Computed values

1. β-Ti$_3$Au in Pm$\bar{3}$n, Co-for-Au substitution, x_Co = 12.5%: r²SCAN+SOC DOS within ~0.4 eV of E$_F$ 1.062 states/eV per atom
2. PtCdAg3 in Cm: WC (remark: doubtful: it includes the strain energy of another functional's geometry) alloy formation enthalpy from the I4/m parent compounds PtAg$_4$ and PtCd$_4$ -51.86 meV/atom